Calculations on a neutral nitrogen vacancy (V_N) in rock-salt HfN (Fm-3m, no. 225) (32-site supercell, μ_N at the N-rich limit) with TPSS (remark: doubtful: it includes the strain energy of another functional's geometry) yield a defect formation enthalpy ΔHf of 3.30 eV. Calculations on a neutral selenium vacancy (V_Se) in B1 PbSe (32-site supercell, μ_Pb at the Pb-rich limit) with DFT (PBEsol) (remark: doubtful) yield a defect formation enthalpy ΔHf of 1.06 eV. With PET-OMAD-S (machine-learned potential), we obtain for a neutral silicon-on-tungsten antisite (Si_W) in WMoGeSi3 (P2_1/m, no. 11) (24 atoms per supercell, pure elements as reference) a defect formation enthalpy ΔHf of 3.78 eV. Calculations on a neutral titanium-on-manganese antisite (Ti_Mn) in Ti2MnCo (Fm-3m, no. 225) (32 atoms per supercell, pure elements as reference) with SevenNet-0 (machine-learned potential) yield a defect formation enthalpy ΔHf of 1.50 eV. With AM05, we obtain for a neutral In vacancy (site 1 of 3) in In3Ga2AlN6 (P3m1) (36-atom cell, from the pure elements) (remark: doubtful: it includes the strain energy of another functional's geometry) a defect formation enthalpy ΔHf of 5.91 eV. With PBE+D3(BJ), we obtain for a neutral oxygen vacancy (V_O) (site 2 of 4) in SnSiO4 (Pc, no. 7) (24 atoms per supercell, pure elements as reference) (remark: doubtful: it includes the strain energy of another functional's geometry) a defect formation enthalpy ΔHf of 4.84 eV. With PW91, we obtain for a neutral native cesium interstitial (Cs_i) in cubic CsI (32-site supercell, μ_Cs at the Cs-rich limit) (remark: doubtful: it includes the strain energy of another functional's geometry) a defect formation enthalpy ΔHf of 2.27 eV. With r2SCAN+rVV10, we obtain for a neutral germanium vacancy (V_Ge) (site 2 of 2) in Ge2InSbTe5 (P3m1, no. 156) (36 atoms per supercell, pure elements as reference) a defect formation enthalpy ΔHf of 0.63 eV. With revTPSS, we obtain for a neutral sulfur-on-hafnium antisite (S_Hf) in HfSnSSe3 (P3m1, no. 156) (24 atoms per supercell, pure elements as reference) (remark: doubtful: it includes the strain energy of another functional's geometry) a defect formation enthalpy ΔHf of 5.66 eV. Calculations on a neutral scandium vacancy (V_Sc) in ScNbC2 (R-3m, no. 166) (28-atom supercell under +1% (0001) biaxial strain ({111} of the parent cubic lattice), pure-element chemical potentials) with PET-MAD-S 1.6 (machine-learned potential) yield a defect formation enthalpy ΔHf of 7.76 eV. With DFT (LDA), we obtain for a neutral antimony vacancy (V_Sb) in InSbSeTe2 (R3m, no. 160) (35 atoms per supercell, pure elements as reference) (remark: doubtful: it includes the strain energy of another functional's geometry) a defect formation enthalpy ΔHf of 1.87 eV. Calculations on a neutral zinc vacancy (V_Zn) in a sheet of ZnGeCl6 (32 atoms per supercell, pure elements as reference) with DFT (PBE) yield a defect formation enthalpy ΔHf of 5.19 eV.